Calculated properties

α-TeO2 in P41212, Sn on Te's site / HSE06 (remark: further charges may be stable) / (0/−1) CTL above the VBM 2.34 eV / (0/−1) CTL below the CBM 1.82 eV / (−1/−2) CTL above the VBM 2.35 eV / (−1/−2) CTL below the CBM 1.81 eV
Y6WO12 in R-3, Mg atom occupying an Y lattice site / r2SCAN with HSE06 band edges (remark: further charges may be stable) / (+1/−1) CTL above the VBM 1.16 eV / (+1/−1) CTL below the CBM 3.38 eV
A-type lanthanum oxide, pair made of a Sr atom occupying a La lattice site and an O vacancy defect / PBE0 / binding energy (energy released on pairing) for (Sr_{La}–Vac_{O})^+1 formed from Sr_{La}^-1 + Vac_{O}^+2 0.38 eV / binding energy (energy released on pairing) for (Sr_{La}–Vac_{O})^0 formed from Sr_{La}^-1 + Vac_{O}^+1 0.21 eV / binding energy (energy released on pairing) for (Sr_{La}–Vac_{O})^-1 formed from Sr_{La}^-1 + Vac_{O}^0 0.00 eV / binding energy (energy released on pairing) for (Sr_{La}–Vac_{O})^-3 formed from Sr_{La}^-1 + Vac_{O}^-2 -0.25 eV
Y6C3Te2 in C2/m, neutral Y vacancy defect, 4i, frac. coords. 0.27 0 0.82, μ_Y at the Y-rich limit / r²SCAN / unrelaxed E_form 4.71 eV / ΔM_tot -0.4 Bohr magnetons
BaSr2GaO4F in I4/mcm, Cl atom occupying an O lattice site / r2SCAN with HSE06 band edges / unpaired-electron count n_unp at a net charge of +1 0.00 / unpaired-electron count n_unp at a net charge of 0 1 / unpaired-electron count n_unp at a net charge of -1 0.00
c-indium oxide, pair made of an In vacancy defect and F in an interstitial position / HSE06 (remark: v_In–F_i(0) can rearrange into a lower defect; the host may rearrange around v_In–F_i(0); v_In–F_i(-2) can rearrange into a lower defect; the host may rearrange around v_In–F_i(-2); v_In–F_i can rearrange into a lower defect) / (0/−2) CTL above the VBM 1.90 eV / (0/−2) CTL below the CBM 0.70 eV
K3MnCrO8 in R3m, Mn interstitial / r2SCAN with HSE06 band edges (remark: further charges may be stable) / unpaired-electron count n_unp at a net charge of +1 2
Ba2P2TeO9 in P-1, N atom occupying an O lattice site, 2i site at (0.47, 0.7, 0.81) / r2SCAN with HSE06 band edges / spectral width of the emission at room temperature (e⁻ capture, initial q = 0) 0.78 eV